Relaxed structures from a DFT study of Cl on O's site next to Cl on O's site in Cu2O (Pn-3m)

They can include metastable forms and reference structures, such as a clean host or a free molecule. Learned potentials proposed many of the starting structures, and made any amorphous part.

A periodic cell (Cl2Cu80O38), relaxed in HSE06:
120
Lattice="-8.5633 4.2816 8.5633 8.5633 -8.5633 4.2816 8.5633 4.2816 8.5633" pbc="T T T"
Cu 1.034 -1.03 1.075
O 2.168 -2.029 2.18
Cu 0.561 1.062 3.209
Cu 3.397 -1.206 3.358
O 4.341 -4.27 4.236
O -0.152 -0.175 4.437
O 4.569 -0.199 4.465
Cu 3.26 -3.245 5.345
Cu 7.209 -7.669 5.354
Cu 5.248 -5.406 5.383
Cu 1.055 -1.167 5.43
Cu -1.158 1.011 5.446
Cu 5.579 -1.276 5.523
Cu 3.411 0.895 5.487
Cl 8.924 -5.933 5.928
O 2.199 2.066 6.329
O 6.433 2.154 6.353
O 6.158 -6.526 6.522
O 2.184 -2.217 6.461
O -2.195 2.149 6.481
O 6.613 -2.375 6.571
Cu 1.127 1.056 7.447
Cu 3.233 3.184 7.393
Cu 7.49 3.221 7.442
Cu 1.072 -3.257 7.516
Cu 9.701 -3.282 7.463
Cu -1.012 -1.067 7.538
Cu 3.273 -1.136 7.503
Cu -3.275 1.083 7.548
Cu 5.417 1.051 7.451
Cu -5.396 3.32 7.524
Cu -1.122 3.263 7.511
Cu 5.39 -3.342 7.58
Cu 7.6 -1.163 7.563
Cu 7.227 -5.397 7.695
O 4.381 -0.057 8.544
O 4.182 -4.278 8.637
O 8.563 -4.298 8.574
O 0.068 0.033 8.574
O 8.572 0.022 8.605
Cu 1.106 3.352 9.5
Cu 9.635 -5.395 9.616
Cu 11.774 -3.229 9.576
Cu 9.668 -1.057 9.64
Cu -1.053 1.15 9.568
Cu 3.36 1.089 9.555
Cu 7.462 1.084 9.649
Cu 5.335 3.203 9.582
Cu -3.259 3.336 9.61
Cu 5.287 -5.352 9.682
Cu 7.542 -3.216 9.665
Cu 3.183 -3.144 9.722
Cu 5.401 -1.061 9.69
Cu 1.149 -1.015 9.679
O 2.327 2.323 10.454
O -2.151 2.231 10.618
O 6.473 -2.131 10.735
O 10.744 -2.145 10.686
O 6.314 2.084 10.709
O 2.235 -1.996 10.837
Cl -5.682 5.694 11.412
Cu 1.172 1.32 11.462
Cu -1.035 -0.895 11.579
Cu 13.928 -3.192 11.749
Cu 11.816 -1.064 11.749
Cu 3.565 -0.782 11.67
Cu -3.168 1.112 11.717
Cu -1.05 3.254 11.728
Cu 9.621 -3.166 11.752
Cu 1.097 -3.141 11.807
Cu 5.34 -3.145 11.791
Cu 7.473 -1.011 11.811
Cu 9.667 1.139 11.775
Cu 7.382 3.122 11.813
Cu 3.274 3.195 11.772
Cu 1.077 5.339 11.776
Cu 5.304 0.95 11.899
Cu -3.036 5.269 11.862
Cu 5.166 5.263 11.9
O 0.061 0.305 12.464
O 12.829 -4.29 12.772
O 8.481 -4.161 12.828
O 8.588 0.041 12.831
O 4.213 -4.136 12.853
O 0.066 4.236 12.867
O 4.192 4.173 13.027
Cu 1.782 -0.458 13.299
Cu 3.398 -2.46 13.506
Cu 5.329 -0.795 13.669
Cu 3.569 1.153 13.657
Cu -0.958 1.123 13.772
Cu 11.76 -3.212 13.858
Cu 7.388 -3.107 13.911
Cu 9.637 -1.063 13.906
Cu 7.467 1.045 13.902
Cu 1.15 3.128 13.909
Cu -1.032 5.338 13.89
Cu 5.343 3.114 13.993
Cu 3.143 5.338 14.027
O 6.254 -2.033 14.912
O 2.261 1.995 14.893
O 10.692 -2.158 14.969
O 6.48 2.115 15.045
O 2.108 6.492 15.035
Cu 3.394 -0.664 15.359
Cu 7.397 -1.063 16.007
Cu 3.195 3.143 16.037
Cu 11.715 -1.078 16.089
Cu 5.35 1.048 16.052
Cu 1.057 5.395 16.097
O 4.232 -0.028 17.037
O 8.502 -0.029 17.099
O 4.193 4.277 17.139
Cu 5.329 -1.086 18.107
Cu 9.586 -1.054 18.206
Cu 7.479 1.084 18.182
Cu 5.321 3.236 18.191
Cu 3.18 5.411 18.221
O 6.431 2.182 19.249
O 8.526 0.014 21.371

A periodic cell (Cl2Cu80O38), relaxed in DD-r2SCAN (12.1% exact exchange):
120
Lattice="-8.4975 4.2487 8.4975 8.4975 -8.4975 4.2487 8.4975 4.2487 8.4975" pbc="T T T"
Cu 1.009 -1.004 1.057
O 2.147 -1.979 2.16
Cl 2.829 1.395 2.845
Cu 0.511 1.081 3.15
Cu 3.394 -1.207 3.335
O 4.322 -4.244 4.188
O -0.135 -0.167 4.391
O 4.564 -0.211 4.432
Cu 7.12 -7.634 5.316
Cu 5.187 -5.383 5.345
Cu 3.243 -3.225 5.287
Cu 1.058 -1.158 5.378
Cu 3.409 0.871 5.449
Cu -1.143 1.004 5.399
Cu 5.558 -1.293 5.487
Cl 8.805 -5.861 5.847
O 2.184 2.045 6.241
O 6.373 2.15 6.293
O 2.173 -2.211 6.401
O -2.183 2.125 6.434
O 6.083 -6.497 6.484
O 6.579 -2.399 6.523
Cu 3.203 3.161 7.301
Cu 1.058 -3.238 7.447
Cu 9.628 -3.249 7.393
Cu 3.257 -1.137 7.435
Cu 1.123 1.049 7.361
Cu 5.377 1.042 7.384
Cu 7.423 3.215 7.37
Cu 5.348 -3.346 7.52
Cu 7.547 -1.176 7.505
Cu -0.994 -1.061 7.483
Cu -3.258 1.073 7.499
Cu -1.128 3.243 7.455
Cu -5.383 3.322 7.493
Cu 7.136 -5.375 7.661
O 8.485 -4.266 8.482
O 4.365 -0.075 8.469
O 0.077 0.046 8.495
O 8.494 0.023 8.532
O 4.129 -4.253 8.574
Cu 1.099 3.35 9.406
Cu 9.547 -5.355 9.521
Cu 11.66 -3.226 9.477
Cu 3.354 1.082 9.46
Cu -1.038 1.16 9.477
Cu 5.29 3.183 9.487
Cu 5.235 -5.32 9.608
Cu 7.479 -3.205 9.588
Cu 3.153 -3.11 9.65
Cu 5.361 -1.072 9.628
Cu 1.155 -0.99 9.594
Cu 9.591 -1.049 9.555
Cu 7.394 1.08 9.569
Cu -3.255 3.331 9.557
O 2.343 2.343 10.327
O -2.128 2.229 10.526
O 10.662 -2.133 10.59
O 6.256 2.078 10.62
O 6.415 -2.149 10.667
O 2.23 -1.953 10.754
Cu 1.199 1.341 11.334
Cu -1.005 -0.855 11.46
Cu 11.733 -1.061 11.644
Cu 3.556 -0.739 11.577
Cu -3.129 1.107 11.617
Cu -1.036 3.246 11.632
Cu 13.825 -3.157 11.658
Cu 1.089 -3.098 11.699
Cu 5.272 -3.133 11.727
Cu 9.535 -3.134 11.653
Cu 7.4 -1.006 11.718
Cu 9.591 1.152 11.673
Cu 7.329 3.107 11.711
Cu 3.254 3.176 11.682
Cu 1.064 5.305 11.68
Cu 5.28 0.942 11.809
Cu -2.997 5.223 11.773
Cu 5.101 5.212 11.835
O 0.099 0.329 12.337
O 12.718 -4.256 12.65
O 8.393 -4.109 12.728
O 8.52 0.053 12.71
O 4.131 -4.078 12.807
O 0.071 4.211 12.774
O 4.142 4.131 12.963
Cu 1.783 -0.444 13.188
Cu 3.358 -2.377 13.4
Cu 5.282 -0.76 13.537
Cu 3.556 1.152 13.513
Cu -0.928 1.131 13.635
Cu 11.653 -3.182 13.723
Cu 7.298 -3.068 13.801
Cu 9.555 -1.045 13.779
Cu 7.401 1.035 13.787
Cu 1.149 3.108 13.802
Cu -1.025 5.312 13.777
Cu 5.302 3.078 13.907
Cu 3.106 5.304 13.943
O 10.597 -2.137 14.835
O 6.16 -2.002 14.786
O 2.259 1.976 14.763
O 2.081 6.467 14.928
O 6.435 2.085 14.952
Cu 3.35 -0.645 15.174
Cu 7.306 -1.048 15.872
Cu 5.291 1.021 15.933
Cu 3.167 3.115 15.915
Cu 11.604 -1.07 15.961
Cu 1.035 5.37 15.976
O 4.154 -0.067 16.872
O 8.417 -0.029 16.952
O 4.144 4.246 17.018
Cu 5.261 -1.093 17.943
Cu 7.416 1.083 18.035
Cu 9.497 -1.036 18.06
Cu 5.276 3.218 18.058
Cu 3.143 5.387 18.083
O 6.391 2.181 19.107
O 8.45 0.039 21.193

A periodic cell (Cl2Cu80O38), relaxed in r2SCAN:
120
Lattice="-8.4939 4.2469 8.4939 8.4939 -8.4939 4.2469 8.4939 4.2469 8.4939" pbc="T T T"
Cu 0.996 -1.002 1.048
O 2.148 -1.958 2.159
Cl 2.793 1.36 2.843
Cu 0.467 1.106 3.132
Cu 3.41 -1.223 3.345
O 4.327 -4.253 4.179
O -0.114 -0.167 4.382
O 4.573 -0.218 4.442
Cu 7.105 -7.655 5.323
Cu 3.247 -3.229 5.273
Cu 5.148 -5.408 5.354
Cu 1.072 -1.162 5.374
Cu -1.128 1.006 5.39
Cu 5.564 -1.308 5.495
Cu 3.422 0.862 5.462
Cl 8.74 -5.825 5.85
O 2.18 2.047 6.208
O 6.369 2.174 6.303
O 2.182 -2.219 6.399
O -2.176 2.114 6.44
O 6.059 -6.514 6.488
O 6.588 -2.426 6.52
Cu 1.124 1.054 7.333
Cu 3.198 3.16 7.273
Cu 1.056 -3.24 7.441
Cu 9.63 -3.224 7.397
Cu 3.265 -1.14 7.429
Cu 5.375 1.057 7.388
Cu 7.427 3.247 7.37
Cu 5.349 -3.377 7.508
Cu 7.55 -1.193 7.5
Cu -0.989 -1.069 7.479
Cu -3.249 1.065 7.51
Cu -1.129 3.24 7.463
Cu -5.388 3.332 7.505
Cu 7.102 -5.398 7.699
O 8.471 -4.255 8.462
O 4.382 -0.086 8.462
O 8.487 0.023 8.521
O 0.078 0.058 8.473
O 4.122 -4.271 8.568
Cu 1.103 3.356 9.405
Cu 9.52 -5.343 9.514
Cu 11.635 -3.245 9.452
Cu 9.588 -1.057 9.537
Cu 3.374 1.075 9.457
Cu -1.026 1.173 9.467
Cu 5.3 3.184 9.46
Cu 5.237 -5.333 9.603
Cu 7.472 -3.21 9.588
Cu 3.157 -3.11 9.63
Cu 5.36 -1.081 9.647
Cu 1.167 -0.976 9.562
Cu 7.393 1.083 9.562
Cu -3.25 3.331 9.578
O 2.376 2.364 10.304
O -2.106 2.234 10.534
O 10.657 -2.142 10.576
O 6.256 2.086 10.61
O 6.403 -2.18 10.682
O 2.247 -1.932 10.718
Cu 1.242 1.349 11.319
Cu -0.978 -0.822 11.428
Cu 9.529 -3.137 11.649
Cu 11.731 -1.073 11.633
Cu 3.562 -0.708 11.574
Cu -3.109 1.104 11.621
Cu -1.023 3.263 11.64
Cu 5.256 -3.158 11.749
Cu 1.113 -3.074 11.673
Cu 13.832 -3.148 11.671
Cu 7.375 -1.008 11.72
Cu 9.59 1.162 11.659
Cu 7.344 3.112 11.691
Cu 3.266 3.165 11.698
Cu 1.058 5.313 11.678
Cu 5.304 0.941 11.814
Cu -2.974 5.211 11.789
Cu 5.083 5.2 11.853
O 0.135 0.34 12.324
O 12.704 -4.257 12.63
O -0.029 -4.17 12.682
O 8.382 -4.101 12.734
O 8.517 0.061 12.686
O 4.106 -4.08 12.848
O 0.076 4.229 12.79
O 4.138 4.123 12.993
Cu 1.784 -0.47 13.191
Cu 3.348 -2.357 13.383
Cu 5.279 -0.752 13.519
Cu 3.556 1.143 13.482
Cu -0.911 1.167 13.595
Cu 11.63 -3.176 13.689
Cu 7.278 -3.066 13.806
Cu 9.541 -1.041 13.757
Cu 7.38 1.022 13.773
Cu 1.157 3.124 13.814
Cu -1.023 5.339 13.779
Cu 5.302 3.051 13.919
Cu 3.101 5.304 13.959
O 10.578 -2.138 14.812
O 6.128 -2.006 14.784
O 2.272 1.987 14.755
O 2.076 6.484 14.924
O 6.434 2.059 14.972
Cu 3.334 -0.659 15.131
Cu 11.584 -1.078 15.948
Cu 7.279 -1.049 15.865
Cu 5.267 0.991 15.935
Cu 3.172 3.114 15.921
Cu 1.03 5.384 15.973
O 4.112 -0.114 16.846
O 8.398 -0.028 16.935
O 4.146 4.244 17.03
Cu 5.242 -1.107 17.925
Cu 9.483 -1.028 18.047
Cu 7.411 1.091 18.027
Cu 5.282 3.219 18.069
Cu 3.141 5.392 18.084
O 6.405 2.189 19.117
